Computed values

calcium indium oxide CaIn$_2$O$_4$ (#227)
functional: r²SCAN+U, scaled to measurement
r2SCAN+U-derived photon energy of Mn(II) emission: 2.62 eV

AgCuZnSnTe4 (I-4)
functional: DFT (r2SCAN)
formation energy with respect to competing phases: 5 meV atom⁻¹

barium holmium scandium oxide Ba$_{24}$HoSc$_{23}$O$_{60}$ (#6)
functional: DFT (r2SCAN)
volume: 15.7 Å^3/atom

calcium ruthenium oxide CaRuO$_3$ (#62)
functional: DFT (r2SCAN)
elongation of the equilibrium morphology: 1.01
flatness of the equilibrium crystal shape: 1.02
average surface energy of the equilibrium crystal shape: 1.442 J/m^2
formation energy ΔE$_f$ for a 5 nm crystallite: -1.948 eV per atom
sphericity of the equilibrium crystal shape: 0.96

intermetallic Ba$_2$Pd$_7$ (#166)
functional: DFT (r2SCAN)
shear elastic modulus: 34 GPa
elastic modulus: 91 GPa

intermetallic YMgAl (#189), (20$\bar{2}$1)-oriented surface
functional: DFT (r2SCAN)
E$_{surf}$: 1.24 J/m^2

bismuth copper oxide BiCuO$_2$ (#11)
functional: an optimally tuned hybrid with spin-orbit coupling
calculated band-gap energy: 2.01 eV

NaGaSi2O6 (C2/c), (110) surface
functional: r²SCAN+rVV10
EA (semi-local DFT): 2.69 eV
ionization energy (IE) calculated with a semilocal XC functional: 8.01 eV

tetradymite-type Sb$_2$Te$_2$Se (#166)
functional: DFT (r2SCAN)
r2SCAN electronic dielectric constant: 28.36

intermetallic LiYGa$_4$ (#187)
functional: r²SCAN+rVV10
E$_f$: -0.58 eV per atom

BaSrZrSnO$_6$ (#216)
functional: hybrid DFT (HSE06)
calculated band-gap energy: 6.02 eV

Ca6HfO8 (Fm-3m)
functional: DFT (r2SCAN)
E$_f$: -3.37 eV per atom